Simulation summary

crystal; symmetry; case; functional; remark; energy of substitution [eV]
Sc2GeSe4; I4_1/amd, no. 141; Pb_Ge, 1 out of 4; LDA; doubtful: it includes the strain energy of another functional's geometry; -0.31